HSE06 gives C on O's site next to interstitial Cu in alpha-quartz SiO2 (P3221) (in its lowest form at each charge) (remark: the supercell may bias an open shell's anisotropy; not checked against measurements) a defect level E(0/-1) − Ev, hydrostatic strain with ΔV/V₀ = -1.5% of 5.263 eV, a defect level E(0/-1) − Ev, hydrostatic strain with ΔV/V₀ = +1.5% of 5.267 eV, a Fermi level above EV at which the stable charge state changes between 0 and -1, with -2% biaxial strain in the (001) plane of 5.216 eV, a defect level E(0/-1) − Ev in the most stable orientation, uniaxially stressed along [100] to -1% strain of 5.257 eV and a defect level E(0/-1) − Ev in the most stable orientation, uniaxially stressed along [100] to +1% strain of 5.276 eV. HSE06 predicts that the v_F–La_Ca pair in cubic CaF₂ (charge-state-specific ground-state geometry) (remark: the supercell may bias an open shell's anisotropy; not checked against measurements) has a defect level E(0/-1) − Ev, hydrostatic strain with ΔV/V₀ = -1.5% of 8.915 eV, a defect level E(0/-1) − Ev, hydrostatic strain with ΔV/V₀ = +1.5% of 8.824 eV, a thermodynamic transition level 0/-1 above the valence band edge for -2% biaxial strain on (001), in the most stable defect orientation of 8.875 eV, a thermodynamic transition level 0/-1 above the valence band edge for +2% biaxial strain on (001), in the most stable defect orientation of 8.653 eV, a defect level E(0/-1) − Ev in the most stable orientation, uniaxially stressed along [110] to -1% strain of 8.874 eV and a defect level E(0/-1) − Ev in the most stable orientation, uniaxially stressed along [110] to +1% strain of 8.846 eV.